- YZnSn2 [P4/mmm]: r²SCAN hyperbolic bandwidth 0.00 eV, mean ε2 over 800–2500 nm (interband only, no Drude term) 42
- AuRh₂Te₄ [C2/m]: r²SCAN volume-normalised absorption cross-section of a small spherical particle in water over 400–700 nm 18 μm²/μm³, volume-normalised absorption cross-section of a small spherical particle in water over 700–1350 nm 5.2 μm²/μm³
- Tl2ThCl6 [P21/c]: r2SCAN with spin–orbit coupling spin-orbit-induced spin splitting in the valence band 0.00 meV, k-linear spin-splitting coefficient of the valence band 0.00 eV Å, spin splitting of the conduction band 0.00 meV, conduction band spin splitting parameter α_c 0.00 eV Å
- HfAg₂Zn₉ [R3̄m]: r²SCAN D(E_F) 0.30 per eV per atom
- Sc₃Ir₂In₃ [P6̄2m]: r²SCAN shear modulus G 49.4 GPa, elastic modulus 129 GPa, Poisson's ratio ν 0.31, mass per unit volume 9.09 g/cm^3, bulk modulus 110 GPa, universal anisotropy index A^U 0.08
- C₉H₁₅NOS [P1̄]: r2SCAN+rVV10 distance between the nearest hydrogen and oxygen atoms 1.00 Å, distance between the nearest carbon and hydrogen atoms 1.08 Å, shortest C–C bond length 1.37 Å, distance between the nearest carbon and nitrogen atoms 1.46 Å, distance between the nearest carbon and sulfur atoms 1.71 Å
- MgNiIn [Fddd]: r²SCAN size of the Ni NMR quadrupolar coupling C_Q 12.6 MHz, highest pure quadrupole resonance frequency of nickel 6.32 MHz, electric field gradient (EFG) V_zz at indium nuclei -15.4 ×10²¹ V/m², electric field gradient asymmetry η at the indium nucleus 0.55, size of the In NMR quadrupolar coupling C_Q 287 MHz, highest pure quadrupole resonance frequency of indium 46.6 MHz
- SrNiP₂O₇ [P2₁/c]: r2SCAN+U shifted to the HSE06 gap photon energy at which the direct absorption coefficient reaches 1 μm⁻¹ 5.47 eV, theoretical energy difference ΔE (absorption onset minus band gap) 0.38 eV, photon energy at which the direct absorption coefficient reaches 10 μm⁻¹ 5.92 eV, coefficient of direct absorption for 589 nm light 0.00 per μm, ideal solar cell efficiency for a 0.5 μm thick absorber with direct absorption only 0.0 %
- Sr2Ni2Cu [Immm]: r²SCAN volume-normalised absorption cross-section of a small spherical particle in water over 400–700 nm 20 μm²/μm³, volume-normalised absorption cross-section of a small spherical particle in water over 700–1350 nm 6.4 μm²/μm³
- CsNaHfSe₃ [Cmcm]: r2SCAN+rVV10 Cs 5p orbital occupancy per atom 6.0, centroid of the occupied Cs 5p PDOS (E_VBM = 0) -7.87 eV, Hf 5d orbital occupancy per atom 2.7, Se 4p orbital occupancy per atom 4.9, centroid of the occupied Se 4p PDOS (E_VBM = 0) -1.62 eV
- Ti3PSe3 [I4132]: r²SCAN Bader volume averaged over Ti sites 9.9 Å³, Bader volume averaged over P sites 21.6 Å³, Bader volume averaged over Se sites 26.9 Å³
- CaBi₃Ru₄O₁₄ [C2]: r²SCAN (ρλ)_max (worst transport axis) 81.9 ×10⁻¹⁶ Ω m², degree of spin polarization of the current 1 %